Computed values

Within DFT (LDA), a bilayer of α-In2Se3 (fourfold side up) on α-In2Se3 (fourfold side down) midway between AbBcA BaCcB and AbBcA CbAaC stacking (P = 1 GPa along the layer normal, ABC notation starting at the bottom, uppercase for anion sites) (remark: not checked against measurements; a layer's own planes slip at some shifts, so it may keep its form only by symmetry) is found to have an energy (enthalpy) relative to AbBcA BaCcB stacking of 37.48 meV per unit cell and an interlayer separation measured between the facing planes of atoms of 2.789 Å.